According to GGA-PBEsol, intermetallic MnNi<sub>2</sub> (C2/m) (remark: not the ground state) has a polycrystalline P-wave velocity of 5.828 km/s, a transverse elastic wave velocity in the polycrystal of 3.219 km/s and a θ<sub>D</sub> from elastic constants of 479.9 K.